Crystal	Symmetry	System	Functional	Remark	Result
bare Mo(110) surface	-	surface Mo atom (bonded to 10 Mo, and to 2 C and W of the adsorbate; level with the adsorbate-free surface's top heavy atom) beside the adsorbed product of the step W(CO)5* → W(CO)4* + CO* (earlier: W(CO)6 dissociates at its bond to CO), 0.89 nm⁻² coverage	r²SCAN ΔSCF on r²SCAN+rVV10 geometries	its lab check passed, but had no case like this; the product may have lower forms	core-level Mo 3d5/2 binding energy (from the Fermi level, calibrated to one measured line) 227.69 eV; core-level Mo 3d5/2 binding-energy shift (relative to the substrate's own line) -0.21 eV; initial-state part of the Mo 3d5/2 shift (relative to the substrate's own line) -0.24 eV; final-state (screening) part of the Mo 3d5/2 shift (relative to the substrate's own line) 0.03 eV
ZrSb	P213	r2SCAN-relaxed structure	HSE	-	mean Fermi velocity 6.46 ×10⁵ m/s